DFT results

Cs5GeAs3 (space group Pnma) | HSE | formation energy -0.45 eV atom⁻¹
tetragonal Al₂Re (space group I4/mmm) | r²SCAN | total magnetic moment per atom 0.28 μB/atom
zinc-blende indium(III) antimonide (space group F-43m) | r²SCAN+rVV10 | formation energy -0.20 eV atom⁻¹; vs lab value: formation enthalpy = -30.5 kJ/mol, or -0.158 eV/atom (zincblende, 300 K)
Mg3GeSe4 (space group P4/nmm) | r²SCAN+rVV10 | cell volume per atom 20.8 A^3/atom
cubic HgMg₂Pt(100) surface (space group Fm-3m) | r²SCAN | surface energy 0.81 J/m²
tetragonal Be₂Cu(110) surface (space group I4/mmm) | r²SCAN | E_vac − EF 5.23 eV
monoclinic GaKTe₂ (space group C2) | Meep, on r²SCAN+rVV10 with the gap of HSE06 | extinction ratio of the wire grid at 248 nm 44.7 dB | wire-grid polarizer transmittance at 248 nm 40 %
Ca3AsSe (space group P3m1) | r²SCAN | cell volume per atom 33.0 A^3/atom
orthorhombic Ge₂Pb₂Tm₅(100) surface (space group Cmce) | r²SCAN | surface energy 1.01 J/m²
CsLuGeO4 (space group Pna21) | r²SCANh, of the electrons alone, at long wavelengths | optical refractive index 1.628 | linear birefringence 0.014
monoclinic Na₂OS₂Ti (space group P2₁/c) | r²SCAN+rVV10 | largest longitudinal-mode acousto-optic figure of merit 9.26 10⁻¹⁵ s³/kg | maximum n⁷p²/(ρv) for Brillouin scattering 394 10⁻⁹ m² s/kg | mean refractive index change per unit pressure 17.93 10⁻³ per GPa | largest stress-optical coefficient 10.18 per TPa
CuBe2GaTe4 (space group I-42m) | r²SCAN | elastic shear modulus 34 GPa | Young's modulus 86 GPa